With rev-vdW-DF2, we obtain for In$_{2}$Ga$_{4}$TeS$_{3}$Se$_{2}$ in Cm a computed electronic band gap of 0.91 eV.
Calculations on the neutral sodium vacancy ($\mathrm{V_{Na}}$) (site 1 of 2) in Na$_{2}$ScSbTe$_{4}$ in P2/m (32-site supercell, all Δμ = 0 relative to the elemental phases) with HSE06 (remark: doubtful: it includes the strain energy of another functional's geometry) yield a defect formation enthalpy ΔH$_{f}$ of 2.15 eV.
Calculations on the (001) surface of Pb$_{2}$RuBiO$_{6}$ in P2$_{1}$/c (slab thickness = 4.2 Å) with r²SCAN (remark: not the ground state) yield a net magnetic moment μ of 0.10 Bohr magnetons per atom.
With MACE-MPA-0+D3(BJ) (machine-learned potential), we obtain for substitutional phosphorus on the oxygen site ($\mathrm{P_{O}}$) (next to 2 Al) in Sr$_{3}$Al$_{2}$O$_{6}$ in I4/mmm (1-in-24 replacement) an energy of substitution of 7.70 eV.
With WC, we obtain for substitutional phosphorus on the sulfur site ($\mathrm{P_{S}}$) in Ag$_{3}$VSSe$_{3}$ in R3m (1-in-4 replacement) a computed widest gap in the density of states around E$_{F}$ of 0.431 eV and a computed energy separation between the highest filled and lowest empty states of 0.000 eV.
With r²SCAN, we obtain for the (001) surface of Pd$_{7}$Cu$_{4}$In in P$\bar{1}$ (slab thickness = 6.6 Å) a mean NN distance of 2.643 Å, a distance between the top and bottom atomic planes of the slab of 4.581 Å and a smallest interatomic separation of 2.626 Å.
Calculations on CoNi$_{2}$Au$_{3}$Sn$_{6}$ in C2/m with r²SCAN yield a smallest interatomic separation of 2.599 Å.
With GAM, we obtain for FeCoNi$_{3}$Pt$_{3}$ in C2/m a ΔH$_{f}$ of -0.12 eV atom⁻¹.
Calculations on K substituting for La (next to 2 S, 1 Sn and 3 Te) in La6Sn2Te3S in P-1 (1 in 18) with PBEsol yield an energy of substitution of 1.30 eV.
With r2SCAN+SOC, we obtain for the (11-20) surface of La2RuSi in R3m (4.2 Å film) (remark: doubtful: it includes the strain energy of another functional's geometry) a surface energy per unit area of 0.96 J m⁻².
Calculations on Ba$_{2}$TbSbO$_{6}$ in Fm$\bar{3}$m with PBEsol yield a maximum site-projected spin moment of 5.787 μB.
Calculations on Ta2Co12AlGa in I4/mmm with PBEsol yield an average DOS within approximately ±0.4 eV of the Fermi level of 1.298 states/eV per atom, a maximum site-projected spin moment of 1.378 μB, a magnetocrystalline anisotropy per atom (positive favours an easy axis over an easy plane) of 0.004 meV per atom, a uniaxial magnetocrystalline anisotropy constant K$_{u}$ (positive for easy axis) of 0.052 MJ/m³, an orbital moment m$_{orb}$ of the most strongly magnetic element of 0.056 μB and an energy of mixing ΔE$_{mix}$ (reference states: TaCo$_{6}$Ga and TaCo$_{6}$Al, both in space group P4/mmm) of 0.410 meV per atom.
Calculations on Ag substituting for Ru (site 2 of 3) in Ru5Rh2Al7 in P2/m (1 in 10) with BEEF-vdW yield an average DOS within approximately ±0.4 eV of the Fermi level of 0.526 states/eV per atom.
With HSE06, we obtain for Fe$_{2}$Ga in P2$_{1}$/m a net magnetic moment μ of 1.84 Bohr magnetons per atom.
Calculations on a (111)-oriented slab of Mg$_{3}$Ga (roughly 12 Å in thickness, outermost Ga sites occupied by Al) with HISS yield a computed electronic band gap of 0.00 eV.
Calculations on LaBiO$_{2}$Te in I4mm with r²SCAN yield an electron effective mass of 0.21 m0.
Calculations on substitutional zinc on the silicon site ($\mathrm{Zn_{Si}}$) in SrAl$_{3}$Si in I4mm (1-in-5 replacement) with HSE06 yield an energy of substitution of -0.35 eV.
Calculations on the (101) surface of Hf$_{4}$NiAl in P4/mcc (slab thickness = 8.1 Å) with LDA (remark: doubtful: it includes the strain energy of another functional's geometry) yield a surface energy per unit area of 2.21 J m⁻².
With HSEsol, we obtain for UHg$_{2}$ in P6/mmm a computed electronic band gap of 0.00 eV.
With r2SCAN+SOC, we obtain for Bi substituting for Al in Pt$_3$Al in P4/mbm (site fraction 1/8) an average DOS within approximately ±0.4 eV of the Fermi level of 0.490 states/eV per atom.
With MACE-MPA-0 (machine-learned potential), we obtain for Ti$_{3}$Au$_{5}$ in P4/mmm (remark: without LO-TO splitting) a maximum zone-center phonon frequency (no LO-TO splitting) of 214 cm⁻¹.
With r2SCAN+rVV10, we obtain for the (110) surface of RuIrO$_{4}$ in I4$_{1}$md (slab thickness = 6.7 Å) an average DOS within approximately ±0.2 eV of the Fermi level of 0.741 states/eV per atom.
With r²SCAN, we obtain for TiCu$_{2}$ in Cmcm an average DOS within approximately ±0.4 eV of the Fermi level of 0.534 states/eV per atom.
With HSE06, we obtain for substitutional strontium on the calcium site ($\mathrm{Sr_{Ca}}$) in BaCaIr$_{2}$N$_{2}$ in P$\bar{4}$m2 (1-in-4 replacement) an average DOS within approximately ±0.4 eV of the Fermi level of 0.206 states/eV per atom.
With PBEsol+D3(BJ), we obtain for the neutral oxygen vacancy ($\mathrm{V_{O}}$) (site 1 of 3) in MgSO$_{4}$ in Pmn2$_{1}$ (24-site supercell, all Δμ = 0 relative to the elemental phases) (remark: doubtful: it includes the strain energy of another functional's geometry) a defect formation enthalpy ΔH$_{f}$ of 2.92 eV.
With HSE06, we obtain for substitutional bromine on the oxygen site ($\mathrm{Br_{O}}$) in Zn$_{2}$SiO$_{4}$ in I$\bar{4}$2d (1-in-16 replacement) an energy of substitution of 5.65 eV.
Calculations on the (10-10) surface of Nb2CrFe3 in P63/mmc (12.5 Å film) with PBEsol yield a net magnetic moment μ of 0.45 Bohr magnetons per atom.
With HSE12s, we obtain for the (010) surface of ordered Rb$_{0.4}$Na$_{0.6}$Br in C2/m (slab thickness = 4.5 Å) an electron affinity χ of 1.47 eV.
Calculations on the neutral bismuth vacancy ($\mathrm{V_{Bi}}$) in anti-ThCr2Si2-type La$_{2}$BiO$_{2}$ (cell size N$_{atoms}$ = 25) with LAK yield an average DOS within approximately ±0.4 eV of the Fermi level of 0.216 states/eV per atom.
Calculations on Al$_{2}$MoO$_{6}$ in P4$_{2}$/mnm with HSE06 yield a ΔH$_{f}$ of -2.56 eV atom⁻¹.
Calculations on a sheet of Hf3S2SeTe3 in P31m (3 layers) with optB88-vdW (remark: doubtful) yield an electron affinity χ of 4.82 eV.
With vdW-DF-C09, we obtain for Sr2Pt3Sn in R-3m an average DOS within approximately ±0.4 eV of the Fermi level of 0.451 states/eV per atom.